Calculated properties

When WSSe (space group P-6m2) is calculated with LDA (remark: doubtful), the electron band mass is 0.45 m_0.
When a 2D sheet of Bi2Te2S (under an in-plane biaxial strain of +2%) is calculated with PBEsol, the electron band mass is 0.09 m_0.
When BN (space group P63/mmc) (+1.2% (0001) biaxial strain) is calculated with non-SCC DFTB+LJ (tight binding), the electron band mass is 0.63 m_0.
We ran rev-vdW-DF2 on PbSnO2 (space group P4mm) (+0.5% uniaxial strain parallel to [110]) and found that its electron band mass is 0.29 m_0.
We ran LAK on GaAl2N3 (space group P3m1) and found that its electron band mass is 0.32 m_0.
We ran mBJ on PbHfO3 (space group Pm-3m) (on the lattice of PbTiO3) and found that its electron band mass is 0.31 m_0.
When PbSi3C4 (space group Pmm2) is calculated with RPBE, the electron band mass is 0.31 m_0.
When Ga2Al2GeO8 (space group C2/m) (+0.5% uniaxial strain along [010]) is calculated with r2SCAN+rVV10, the electron band mass is 0.35 m_0.